Simulation summary

According to RPBE, the [112̄] symmetric tilt boundary Σ83 (735) in face-centred cubic aluminum (remark: not checked against measurements) has an ideal work of separation of 1.25 J m-2.

According to PBEsol, the Σ59 (553)[11̄0] symmetrical tilt grain boundary in face-centered cubic rhodium (remark: not checked against measurements) has an ideal work of separation of 3.97 J m-2.

At the PBEsol level, the Σ3 (771)/(113)[1-10] asymmetric tilt grain boundary in diamond-cubic Si (remark: not checked against measurements; may not be converged) shows an ideal work of separation of 2.69 J m-2.

At the PBEsol level, the (112)-twin boundary in the C54 form of TiSi₂ (axes labelled shortest to longest as a, b, c) (remark: not checked against measurements) shows an ideal work of separation of 3.62 J m-2.

At the PBEsol level, the Σ13 (510)[001] symmetric tilt grain boundary in rock-salt MgO (remark: not checked against measurements) shows an ideal work of separation of 1.01 J m-2.

According to RPBE, the L12 Al3Sc(111) / 8.1 B atoms per nm² / L12 Al3Sc(111) junction (listed from the bottom up, close-packed rows parallel, the two leads aligned) (remark: the same calculation in r2SCAN missed its lab check; an idealized interface; a lower structure may exist) has a W_sep at the weakest cut of 1.90 J m-2.

At the r2SCAN level, the (115)[1-10] symmetric tilt grain boundary in C11b WSi2 (remark: not checked against measurements; the work of separation may be too high; may not be converged) shows an ideal work of separation of 3.34 J m-2.

According to PBEsol, the Σ29 (730)[001] symmetric tilt grain boundary in bcc W (remark: not checked against measurements) has an ideal work of separation of 5.36 J m-2.

According to PBEsol, the [112̄] symmetric tilt boundary Σ83 (735) in face-centred cubic gold (remark: not checked against measurements) has an ideal work of separation of 1.82 J m-2.

According to r2SCAN, the Σ37 (43-70)[0001] symmetric tilt grain boundary in hcp Ru (remark: not checked against measurements; the work of separation may be too high; may not be converged; may depend on the cell's size) has an ideal work of separation of 5.76 J m-2.

According to PBEsol, the Σ93 (825)[11-2] symmetric tilt grain boundary in fcc Cu (remark: not checked against measurements) has an ideal work of separation of 3.05 J m-2.

According to r2SCAN, the Σ13 (431)[-111] symmetric tilt grain boundary in CsCl-type RuAl (remark: not checked against measurements) has an ideal work of separation of 3.70 J m-2.